First-principles data

DFT (PBEsol) predicts that Pb<sub>2</sub>GeSe<sub>4</sub> (No. 40) has an E<sub>form</sub> of -0.40 eV atom⁻¹.
hybrid DFT (HSE06) gives neutral V<sub>Zr</sub> in HfZrTaSi<sub>6</sub> (hafnium zirconium tantalum silicide) (No. 3) (36-atom supercell, referenced to the pure elements) (remark: doubtful: it includes the strain energy of another functional's geometry) an energy of formation of 4.86 eV.
PET-OMat-S (machine-learned potential) predicts that MgNd2Ni2 (P4/mbm) has an E<sub>form</sub> of -0.31 eV atom⁻¹.
DFT (PBEsol) gives the (110) surface of RhNiAl2 (Fm-3m) (8.3 Å film) a γ<sub>surf</sub> of 1.71 J/m^2.
As measured, bulk SrTa2O6 (orthorhombic, Pnma) has a band gap of 4.4 eV. hybrid DFT (HSE06) gives the (11-20) surface of SrTa2O6 (P-31m) (10.6 Å film) a calculated minimum vertical band gap of 5.896 eV.
hybrid DFT (HSE06) gives MgZn5S5Se (R3m) a calculated widest gap in the density of states around E<sub>F</sub> of 2.705 eV and a calculated energy separation between the highest filled and lowest empty states of 2.705 eV.
optPBE-vdW predicts that neutral V<sub>Ru</sub> (14-fold site) in intermetallic Hf<sub>4</sub>Ru<sub>5</sub>Zn (No. 123) (40-atom supercell, referenced to the pure elements) (remark: doubtful: it includes the strain energy of another functional's geometry) has an energy of formation of 2.65 eV.
HSEsol predicts that a (100) slab of YWN<sub>3</sub> (yttrium tungsten nitride) (No. 40) (5.6 Å thin film) has a calculated minimum vertical band gap of 2.628 eV.
DFT (r2SCAN) gives the (10-10) intermetallic Ca<sub>3</sub>Pt<sub>2</sub>In<sub>3</sub> surface (No. 189) (6.4 Å thin film) a γ<sub>surf</sub> of 0.92 J/m^2.
hybrid DFT (HSE06) gives intermetallic Ta<sub>7</sub>PbW<sub>8</sub> (No. 38) (pair in the middle configuration) a D(E) averaged from about 0.4 eV below to about 0.4 eV above E<sub>F</sub> of 0.562 states/eV per atom.
DFT (r2SCAN) predicts that intermetallic Sc<sub>5</sub>Pt<sub>4</sub>Ga (No. 123) has a D(E) averaged from about 0.2 eV below to about 0.2 eV above E<sub>F</sub> of 0.534 states/eV per atom.
DFT (r2SCAN) predicts that neutral V<sub>Sc</sub> (8-fold site) in Sc<sub>6</sub>Zn<sub>5</sub>Si (scandium zinc silicide) (No. 65) (cell size N<sub>atoms</sub> = 36) has a D(E) averaged from about 0.4 eV below to about 0.4 eV above E<sub>F</sub> of 0.677 states/eV per atom.
DFT (r2SCAN) gives the (11-20) surface of Ti4CuAl3 (R3m) (5.7 Å film) (remark: doubtful: the cells may differ in a second way, such as a distortion that only some of them made, so their differences needn't come from the stated change) a γ<sub>surf</sub> of 1.53 J/m^2.
DFT (LDA) gives Y substituting for Ti in Ti2C (Fd-3m) (3.12% Y) a D(E) averaged from about 0.4 eV below to about 0.4 eV above E<sub>F</sub> of 0.565 states/eV per atom.
DFT (r2SCAN) predicts that the (010) surface of Sc5Se4S (Immm) (10.7 Å film) has a D(E) averaged from about 0.2 eV below to about 0.2 eV above E<sub>F</sub> of 0.656 states/eV per atom.
optB86b-vdW gives HfTiCrSi<sub>2</sub> (hafnium titanium chromium silicide) (No. 65) (remark: doubtful: it includes the strain energy of another functional's geometry) an E<sub>form</sub> of -0.61 eV atom⁻¹.
DFT (PBEsol) gives In<sub>Ca</sub> in CaC<sub>2</sub>N<sub>2</sub>S<sub>2</sub> (No. 2) (1 out of 6) (remark: doubtful: it relaxed to a cell whose proportions differ from the given one's by over 8%) a net μ<sub>spin</sub> per cell of 0.886 μB and a largest local magnetic moment (spin contribution) of 0.241 μB.
DFT (PBEsol) gives intermetallic NbCoCuIn (No. 216) a volume per atom of 14.4 Å^3/atom.
PET-MAD-S 1.6 (machine-learned potential) gives Cu<sub>Pd</sub> in L11 PdAg (1 out of 16) a substitution energy E<sub>sub</sub> of 0.14 eV.
DFT (PBEsol) predicts that neutral Fe<sub>Co</sub> in LaFeCoB<sub>2</sub> (lanthanum iron cobalt boride) (No. 119) (cell size N<sub>atoms</sub> = 25) has a D(E) averaged from about 0.4 eV below to about 0.4 eV above E<sub>F</sub> of 0.742 states/eV per atom.
HSEsol gives a (110) thin film of intermetallic AuCu<sub>2</sub>Zn (thickness ≈ 9 Å, indexed as {101} in the underlying tetragonal cell, Hg substituted for the outermost Au) (remark: doubtful) a vacuum work function of 4.70 eV.
PET-OMAD-S (machine-learned potential) gives neutral In<sub>i</sub> in intermetallic ZrPdIn<sub>5</sub> (No. 123) (28-atom supercell, referenced to the pure elements) an energy of formation of 1.77 eV.
AM05 gives Fe<sub>3</sub>Al<sub>2</sub>Si (iron aluminum silicide) (No. 164) a D(E) averaged from about 0.4 eV below to about 0.4 eV above E<sub>F</sub> of 0.926 states/eV per atom, a spin polarization P close to the Fermi level of -28.22 % and a largest local magnetic moment (spin contribution) of 0.357 μB.
DFT (PBEsol) gives the (10-10) surface of EuHgPb (P63mc) (8.6 Å film) a largest local magnetic moment (spin contribution) of 6.918 μB.